Simulation summary

EtSH adsorbed on Si(111), with one F on each top Si atom, molecularly adsorbed at 0.87 per nm² by r2SCAN+rVV10 (remark: an idealized termination) => shortest adsorbate-surface S(ads)···F(surf) contact (non-bonded) 2.85 angstrom